Crystal & Symmetry & System & Functional & Remark & Result \\
\hline
Ba$_4$SrAu intermetallic & P2$_1$/m & - & DFT-r2SCAN & - & V/N 54.2 Å^3/atom \\
ordered Cd$_{0.8}$Zn$_{0.2}$S & I$\bar{4}$ & - & PET-OMat-S (machine-learned potential) & - & E$_{form}$ -0.68 eV per atom \\
TiMo$_2$Al$_2$ intermetallic & P4/mbm & (100) slab, slab thickness = 13.5 Å & r2SCAN+SOC & - & workfunction 4.21 eV \\
lithium metazirconate (Li$_2$ZrO$_3$) & Cmmm & (100) slab, slab thickness = 4.2 Å & HSEsol & - & ionization energy 6.82 eV \\
CrMo5Ge2 & P-4m2 & - & OFR2 & doubtful: it includes the strain energy of another functional's geometry & energy of mixing ΔE$_{mix}$ (reference states: Cr$_3$Ge and Mo$_3$Ge, both in space group Pm$\bar{3}$n) 32.7 meV per atom \\
Hf$_2$PtNiSi$_2$ (hafnium platinum nickel silicide) & R3m & - & DFT (LDA) & doubtful: it includes the strain energy of another functional's geometry & E$_{form}$ -0.94 eV per atom \\
NiAlGe (nickel aluminum germanide) & F$\bar{4}$3m & (110) slab, slab thickness = 3.9 Å & DFT-HSE06 & doubtful: it includes the strain energy of another functional's geometry & surface energy per unit area 1.44 J/m^2 \\
Sc$_2$Ni$_2$Si (scandium nickel silicide) & Immm & - & DFT-r2SCAN & - & E$_{form}$ -0.73 eV per atom \\
antiperovskite Sr$_3$SnO & Pm$\bar{3}$m & - & DFT-HSE06 & - & calculated energy band gap 0.22 eV \\
Ag4Mn3Te8 & R-3m & Cr substituting for Mn, 1 in 6 & DFT (LDA) & - & DOS within ~0.4 eV of E$_F$ 0.665 states/eV per atom; spin polarisation in the vicinity of the Fermi level 22.14 %; total spin moment per cell 17.78 Bohr magnetons; maximum local spin moment 4.080 Bohr magnetons \\
ScZrS$_3$ (scandium zirconium sulfide) & P$\bar{6}$c2 & - & DFT-PBEsol & - & V/N 21.0 Å^3/atom \\
AlGa2PAs2 & C2/m & - & MGGAC & - & DOS within ~0.4 eV of E$_F$ 0.406 states/eV per atom \\
Ba$_2$Au$_3$Sn$_4$As (barium gold tin arsenide) & P$\bar{4}$m2 & - & HSE03 & - & DOS within ~0.4 eV of E$_F$ 0.356 states/eV per atom \\
NiAs-type AlP & P63/mmc & As substituting for Al, 1 in 18 & LAK & doubtful: it includes the strain energy of another functional's geometry & substitution energy 2.08 eV \\
A15 Nb$_3$Pt & Pm$\bar{3}$n & point defect Cu$_{\mathrm{Pt}}$, site fraction 1/8 & PBEsol+DMFT & - & largest lasting magnetic moment of any d shell in the paramagnetic regime 0.141 Bohr magnetons; highest instantaneous on-site magnetic moment of the d electrons 1.742 Bohr magnetons \\
NiAg$_2$Al$_5$ intermetallic & R3m & point defect Zn$_{\mathrm{Ag}}$ (next to 6 Ag and 6 Al), site fraction 1/8 & WC & - & DOS within ~0.4 eV of E$_F$ 0.426 states/eV per atom \\